{"formula": "triclinic Nb6O29Sr14", "sg": "P1, no. 1", "xc": "r2SCAN+rVV10", "bulk modulus [GPa]": 105}
{"formula": "orthorhombic La3NS3", "sg": "Pnma, no. 62", "xc": "DFT (r2SCAN)", "formation energy [eV per atom]": -2.4}